HSE06 on r2SCAN geometries run on In-Zn-O in the amorphous phase (In:Zn at. ratio 1:3), Zn atom (bonded to 5 O; 3.90 Å from the defect) at an O vacancy (charge 0; the missing O was bonded to 1 In and 3 Zn; nearest metals Zn at 1.6 Å, Zn at 1.8 Å, In at 1.9 Å, Zn at 3.1 Å and Zn at 3.2 Å) (remark: such values missed their lab check; a learned potential made the glass; it may ionize in a larger cell) finished: zinc-67 quadrupolar coupling C_Q = -16.9 MHz
HSE06 on r2SCAN geometries run on a-InGaZnO4 (cooling rate 3 K/ps), Zn atom (bonded to 4 O; 3.98 Å from the defect) at interstitial H (charge -1; as a hydroxyl; nearest metals Ga at 2.4 Å, Ga at 2.5 Å, Zn at 2.5 Å, Ga at 2.8 Å and In at 2.8 Å) (remark: such values missed their lab check; a learned potential made the glass; the structure isn't a minimum in HSE06; metals trap two of the electrons, and in HSE06 such forms are almost never as stable as charge +1; includes a lasting rearrangement of the glass) finished: zinc-67 quadrupolar coupling C_Q = -28.1 MHz
HSE06 on r2SCAN geometries run on amorphous In-Ga-Zn oxide (In:Ga:Zn = 2:1:1), Zn atom (bonded to 5 O at 2.00 to 2.27 Å), defect-free, quenched sample 2 (remark: such values missed their lab check; a learned potential made the glass) finished: zinc-67 quadrupolar coupling C_Q = -21.0 MHz
r2SCAN meta-GGA run on amorphous Ga-Zn oxide (Ga:Zn = 2:1), Zn atom (bonded to 4 O; to 5 O without the defect; 2.58 Å from the defect) at an O vacancy holding one H (charge +1; as H on metal; the missing O was bonded to 2 Ga and 2 Zn; nearest metals Ga at 1.8 Å, Zn at 2.1 Å, Ga at 2.4 Å, Zn at 2.6 Å and Ga at 3.4 Å) (remark: such values missed their lab check; a learned potential made the glass) finished: zinc-67 quadrupolar coupling C_Q = -29.4 MHz, asymmetry parameter η of the electric field gradient tensor = 0.68
r2SCAN meta-GGA run on amorphous In-Ga-Zn oxide (In:Ga:Zn = 1:1:2), Zn atom (bonded to 4 O; 2.62 Å from the defect) at an O vacancy (charge +2; the missing O was bonded to 1 In, 1 Ga and 2 Zn; nearest metals Zn at 2.4 Å, In at 2.4 Å, Zn at 2.6 Å, Ga at 2.8 Å and Ga at 3.6 Å) (remark: such values missed their lab check; a learned potential made the glass; includes a lasting rearrangement of the glass) finished: zinc-67 quadrupolar coupling C_Q = -28.4 MHz, asymmetry parameter η of the electric field gradient tensor = 0.09
r2SCAN meta-GGA run on amorphous In-Ga-Zn oxide (In:Ga:Zn = 4:1:1), Zn atom (bonded to 5 O; 3.69 Å from the defect) at interstitial H (charge -1; as H on metal; nearest metals Zn at 1.8 Å, In at 1.8 Å, In at 2.8 Å, Ga at 2.9 Å and In at 3.0 Å) (remark: such values missed their lab check; a learned potential made the glass; usually not the lowest form at this charge) finished: zinc-67 quadrupolar coupling C_Q = 32.8 MHz, asymmetry parameter η of the electric field gradient tensor = 0.32
HSE06 on r2SCAN geometries run on amorphous InGaZnO_x (In/Ga/Zn molar ratio 5/1/6), Zn atom (bonded to 4 O; 3.13 Å from the defect) at interstitial H (charge -1; as H on metal; nearest metals Zn at 1.7 Å, In at 2.0 Å, In at 2.6 Å, Zn at 3.0 Å and Ga at 3.1 Å) (remark: such values missed their lab check; a learned potential made the glass; usually not the lowest form at this charge) finished: zinc-67 quadrupolar coupling C_Q = 32.2 MHz
HSE06 on r2SCAN geometries run on amorphous InGaZnO_x (In/Ga/Zn molar ratio 5/1/3), Zn atom (bonded to 4 O at 1.95 to 2.03 Å), defect-free quenched configuration #1 (remark: such values missed their lab check; a learned potential made the glass; the sign means little, as η is near 1) finished: zinc-67 quadrupolar coupling C_Q = -14.3 MHz
LAK on r2SCAN geometries run on Ga-Zn-O in the amorphous phase (Ga:Zn at. ratio 1:5), Zn atom (bonded to 4 O; 3.52 Å from the defect) at an O vacancy (charge 0; the missing O was bonded to 4 Zn; nearest metals Zn at 1.5 Å, Zn at 1.7 Å, Zn at 2.0 Å, Zn at 2.1 Å and Zn at 2.8 Å) (remark: such values missed their lab check; a learned potential made the glass) finished: zinc-67 quadrupolar coupling C_Q = -17.8 MHz
LAK on r2SCAN geometries run on amorphous In-Ga-Zn oxide (In:Ga:Zn = 3:1:2), Zn atom (bonded to 4 O; 3.35 Å from the defect) at interstitial H (charge -1; as H on metal; nearest metals Ga at 1.6 Å, In at 2.2 Å, Zn at 3.2 Å, Zn at 3.3 Å and Zn at 3.3 Å) (remark: such values missed their lab check; a learned potential made the glass; usually not the lowest form at this charge) finished: zinc-67 quadrupolar coupling C_Q = 23.2 MHz
HSE06 on r2SCAN geometries run on Ga-Zn-O in the amorphous phase (Ga:Zn at. ratio 1:1), Zn atom (bonded to 4 O at 1.93 to 2.06 Å), defect-free quenched configuration #1 (remark: such values missed their lab check; a learned potential made the glass) finished: zinc-67 quadrupolar coupling C_Q = -16.0 MHz
LAK on r2SCAN geometries run on amorphous InGaZnO_x (In/Ga/Zn molar ratio 10/1/1), Zn atom (bonded to 5 O; 3.64 Å from the defect) at interstitial H (charge +1; as a hydroxyl; nearest metals Zn at 2.2 Å, In at 2.5 Å, In at 2.6 Å, In at 2.7 Å and In at 2.9 Å) (remark: such values missed their lab check; a learned potential made the glass) finished: zinc-67 quadrupolar coupling C_Q = 20.2 MHz
r2SCAN with semicore states run on In-Zn-O in the amorphous phase (In:Zn at. ratio 1:5), Zn atom (bonded to 5 O at 1.98 to 2.21 Å), defect-free quenched configuration #1 (remark: such values missed their lab check; a learned potential made the glass; the sign means little, as η is near 1) finished: zinc-67 quadrupolar coupling C_Q = -20.5 MHz
LAK on r2SCAN geometries run on Ga-Zn-O in the amorphous phase (Ga:Zn at. ratio 5:1), Zn atom (bonded to 4 O; 3.66 Å from the defect) at an O vacancy holding two H (charge 0; as two H on metals; the missing O was bonded to 3 Ga; nearest metals Ga at 1.6 Å, Ga at 2.0 Å, Ga at 2.1 Å, Ga at 3.5 Å and Ga at 3.5 Å) (remark: such values missed their lab check; a learned potential made the glass) finished: zinc-67 quadrupolar coupling C_Q = -28.8 MHz
r2SCAN meta-GGA run on amorphous InGaZnO_x (In/Ga/Zn molar ratio 1/2/1), Zn atom (neighbours O at 1.90 and 1.90 Å; H at 1.61 Å; nearest metal Zn at 2.89 Å; 1.61 Å from the defect) at an O vacancy holding two H (charge 0; as two H on metals; the missing O was bonded to 1 Ga and 3 Zn; nearest metals Zn at 1.7 Å, Zn at 1.9 Å, Zn at 1.9 Å, Ga at 2.4 Å and In at 3.5 Å) (remark: such values missed their lab check; a learned potential made the glass; includes a lasting rearrangement of the glass) finished: zinc-67 quadrupolar coupling C_Q = 49.2 MHz, asymmetry parameter η of the electric field gradient tensor = 0.20
HSE06 on r2SCAN geometries run on amorphous InGaZnO_x (In/Ga/Zn molar ratio 4/2/3), Zn atom (bonded to 4 O; to 3 O without the defect; 3.88 Å from the defect) at an O vacancy holding one H (charge -1; as H on metal; the missing O was bonded to 2 In and 2 Zn; nearest metals Zn at 1.8 Å, Zn at 1.9 Å, In at 2.1 Å, In at 2.5 Å and Zn at 3.6 Å) (remark: such values missed their lab check; a learned potential made the glass; it may ionize in a larger cell; metals trap two of the electrons, and in HSE06 such forms are almost never as stable as charge +1) finished: zinc-67 quadrupolar coupling C_Q = 21.2 MHz